- a single Al adatom on Cu(111): r²SCAN+rVV10 nearest Cu neighbor distance in the transition-state geometry of the most favorable hop 2.34 Å, Δz from the clean surface's topmost atom, at the saddle point of the hop with the lowest activation energy 1.86 Å, Bader charge at the saddle point of the lowest-barrier hop 0.86 e, magnitude of the adatom's Hirshfeld magnetic moment (spin only) at the easiest hop's transition state 0.00 μ_B